Simulation summary

PBE+D3(BJ) predicts that Be<sub>3</sub>CS (No. 156) (-2.4% biaxial strain parallel to (0001)) has a lattice parameter along the a axis of 3.048 Å, a unit-cell edge length c of 5.961 Å, a mass per unit volume of 2.462 g/cm^3, an average nearest-neighbor distance of 1.875 Å, a distance from beryllium to the closest atom in its first coordination shell of 1.831 Å and a first-shell Be bond distance (max.) of 2.337 Å.
PBEsol gives Co2PtNi2 (R3m) (+2.4% biaxial strain in the (0001) plane) a lattice parameter along the a axis of 2.624 Å, a unit-cell edge length c of 30.17 Å, a mass per unit volume of 11.91 g/cm^3, an average nearest-neighbor distance of 2.470 Å, a distance from platinum to the closest atom in its first coordination shell of 2.622 Å and a first-shell Pt bond distance (max.) of 2.645 Å.